crystal; symmetry; system; method; remark; result
Ti2SSe3; Pm, no. 6; ε_[100] = +3%, uniaxial; BEEF-vdW; -; atomic volume 23.8 Å³ per atom
CaMgTl2I6; Pm; -; r2SCAN+rVV10; -; ΔH_f -1.42 eV per atom
LiRuCl6; R-3, no. 148; -; DFT-r2SCAN; not the ground state; magnetic moment per atom 0.38 Bohr magnetons per atom
BeAg2GeS4; I-4, no. 82; +3.38% shear, axes [110] and [001]; r2SCAN0+SOC; -; theoretical lowest direct band-gap energy E_dir 3.614 eV
HfZr2TiN4; Pmmm; -; DFT-PBEsol; -; ΔH_f -1.87 eV per atom
Pd10MgZn; C2/m, no. 12; -; DFT-PBEsol; -; ΔH_f -0.27 eV per atom
Pb3ZrTi2O9; P4mm, no. 99; -; mBEEF; -; electron effective mass 1.09 m_0
cubic double perovskite Ba2ScTaO6; -; -; r2SCAN+D3(BJ)-ATM; -; "lowest zone-center optical phonon frequency (negative if imaginary) 112.0 cm^-1; average high-frequency dielectric constant 4.555; directionally averaged long-wavelength refractive index 2.134; optical anisotropy Δn (n_e − n_o) 0.000"
MgY3N; Pm-3m, no. 221; biaxially strained by -1.5% in the (001) plane; optB86b-vdW; doubtful: the average over energy may be far from the value at the Fermi level itself, and can even change the other way; electronic density of states near the Fermi level (within about 0.2 eV) 1.008 states/eV per atom
TlCdRhI6; P312, no. 149; -; WC; -; ΔH_f -0.58 eV per atom
WGe5C6; C222, no. 21; pressure: 12 GPa; GFN1-xTB (tight binding); -; theoretical band gap 0.00 eV
AgHS; Aem2, no. 39; -; HSE06+D3(BJ); doubtful: it relaxed to a cell whose proportions differ from the given one's by over 8%; ΔH_f -0.16 eV per atom
InGaAs2O8; Immm, no. 71; -; DFT-PBEsol; -; atomic volume 10.4 Å³ per atom
BaSr2In4O9; R32, no. 155; -; DFT-r2SCAN; -; electron effective mass 0.31 m_0
SrZrP2O8; P-3m1, no. 164; -; SevenNet-0 (machine-learned potential); -; "shear modulus (VRH average) 35.37 GPa; Hill-averaged Young's modulus 90.21 GPa; elastic modulus C11 154.8 GPa; elastic modulus C12 79.70 GPa; elastic modulus C13 29.40 GPa; elastic modulus C33 76.38 GPa"
TaZrCGe; P-6m2, no. 187; -; MACE-MPA-0 (machine-learned potential); -; K_0 191 GPa